DFT results

Crystal; Space group; Case; Functional; Remark; Result
trigonal Cs6OTe2; P-3; antimony substituting for tellurium (Sb_{Te}), 1/6 substitution; HSE06; -; "calculated gap between filled and empty levels 1.011 eV; largest spin moment on one atom 0.454 μB"
monoclinic YBa2B2O6Cl; P21/m; neutral vacancy on the boron sublattice (V_{B}) (site 1 of 2), supercell of 48 atoms; evGW0@r2SCAN; -; calculated gap between filled and empty levels 3.272 eV
tetragonal SiO2; I-42d; antimony substituting for silicon (Sb_{Si}), 1/16 substitution; LDA; -; calculated gap between filled and empty levels 0.327 eV
trigonal MoWS2Te2; P-3m1; neutral vacancy on the tellurium sublattice (V_{Te}) (site 2 of 2), supercell of 48 atoms; rVV10; -; calculated gap between filled and empty levels 0.000 eV
monoclinic MgHfTi2O7 (magnesium hafnium titanium oxide); C2; neutral titanium self-interstitial (Ti_{i}), supercell of 33 atoms; HSE06; -; "calculated gap between filled and empty levels 1.715 eV; largest spin moment on one atom 1.019 μB"
trigonal Sc5AlN6 (scandium aluminum nitride); P-3m1; neutral vacancy on the nitrogen sublattice (V_{N}) (site 3 of 3), supercell of 48 atoms; HSE06; -; calculated gap between filled and empty levels 0.000 eV
MgAc2O4; I4/mmm; P substituting for O (next to 2 Mg), 1 in 20; LDA (VWN); -; calculated gap between filled and empty levels 0.455 eV
galena (PbS); Fm-3m; copper substituting for lead (Cu_{Pb}), Cu doping level: 12.5%; r2SCAN+rVV10+SOC; -; calculated gap between filled and empty levels 0.000 eV
SnGe; P-6m2; neutral Cu interstitial, 36-atom cell; LDA; -; calculated gap between filled and empty levels 0.000 eV
monoclinic In3AlAs4 (indium aluminum arsenide); Pm; neutral arsenic on the aluminum site (As_{Al}) (site 2 of 2), supercell of 32 atoms; HSE06; -; calculated gap between filled and empty levels 0.000 eV
trigonal FeRbO6I; P312; -; HLE16; -; calculated gap between filled and empty levels 0.000 eV
TiC2O6; P21/c; B substituting for C, 25% B; evGW0@r2SCAN; -; calculated gap between filled and empty levels 3.144 eV
monoclinic Nb2AsP; C2; bismuth substituting for phosphorus (Bi_{P}) (site 2 of 2), 1/9 substitution; SG4; -; calculated gap between filled and empty levels 0.000 eV
trigonal Sn3Ge3Se5Te; P3m1; -; WC; -; calculated gap between filled and empty levels 0.186 eV
zinc-blende GaN; F-43m; Se substituting for Ga, 1 in 16; LDA; -; calculated gap between filled and empty levels 0.300 eV
monoclinic Ba3Mg2As4 (barium magnesium arsenide); C2/m; rubidium substituting for barium (Rb_{Ba}) (6-fold site), 1/12 substitution; HSE06; -; calculated gap between filled and empty levels 0.000 eV
rhombohedral CaAl2As2 (calcium aluminum arsenide); R-3m; -; PBEsol; -; calculated gap between filled and empty levels 0.112 eV
triclinic AuSnAs (gold tin arsenide); P1; neutral arsenic on the gold site (As_{Au}), supercell of 36 atoms; r2SCAN+D3(BJ); -; calculated gap between filled and empty levels 0.000 eV
orthorhombic Hg3Zn2Te5 (mercury zinc telluride); F222; iodine substituting for tellurium (I_{Te}) (site 2 of 3), 1/15 substitution; PBEsol; -; calculated gap between filled and empty levels 0.000 eV
monoclinic Ga7P2As4Sb; Cm; neutral phosphorus on the gallium site (P_{Ga}) (site 7 of 7), supercell of 42 atoms; PBEsol; -; calculated gap between filled and empty levels 0.000 eV
rhombohedral Sb2Se2Te; R3m; rhenium substituting for antimony (Re_{Sb}) (next to 6 Se), Re doping level: 12.5%; DD-RSH-CAM; doubtful: the moment doesn't fit the electron count, so bands are partly filled on this k-mesh; "calculated gap between filled and empty levels 0.000 eV; net spin moment of the cell 0.996 μB; largest spin moment on one atom 0.761 μB"
hexagonal SnGe3 (tin germanide); P-6m2; -; rev-vdW-DF2; -; calculated gap between filled and empty levels 0.000 eV
trigonal AlGa3Se2S2; P3m1; neutral gallium on the selenium site (Ga_{Se}) (site 1 of 2), supercell of 32 atoms; HISS; doubtful: the moment doesn't fit the electron count, so bands are partly filled on this k-mesh; "calculated gap between filled and empty levels 0.000 eV; net spin moment of the cell 1.5 μB; largest spin moment on one atom 0.274 μB"
monoclinic BiAt; C2/m; arsenic substituting for bismuth (As_{Bi}) (3-fold site), 1/12 substitution; rVV10; -; calculated gap between filled and empty levels 0.088 eV
rhombohedral In4SnSe8 (indium tin selenide); R3m; bromine substituting for selenium (Br_{Se}) (next to 3 In), 1/16 substitution; HSE06; -; calculated gap between filled and empty levels 0.000 eV
MoO3; Pnna; neutral Mo vacancy, 32-atom cell; DD-r2SCANH; -; calculated gap between filled and empty levels 1.897 eV
rhombohedral Ga7P2As3Sb2; R3m; -; r2SCAN+rVV10; -; calculated gap between filled and empty levels 0.000 eV
ilmenite-type ZnGeO3; -; iron substituting for zinc (Fe_{Zn}), 1/8 substitution; HSE06; -; "calculated gap between filled and empty levels 1.974 eV; net spin moment of the cell 4 μB; largest spin moment on one atom 3.676 μB"
HfO2; Pbcn; N substituting for O, 1 in 16; revPBE0; -; "calculated gap between filled and empty levels 3.638 eV; net spin moment of the cell 1 μB; largest spin moment on one atom 0.714 μB"
α2-AlTi3; -; iridium substituting for titanium (Ir_{Ti}), 1/18 substitution; BEEF-vdW; -; calculated gap between filled and empty levels 0.000 eV
rhombohedral GaAlO2 (gallium aluminum oxide); R-3m; fluorine substituting for oxygen (F_{O}), 1/14 substitution; r2SCAN+D4; -; calculated gap between filled and empty levels 0.000 eV
monoclinic Pt3S4Te2; C2/m; neutral vacancy on the sulfur sublattice (V_{S}), supercell of 27 atoms; LDA; -; calculated gap between filled and empty levels 0.000 eV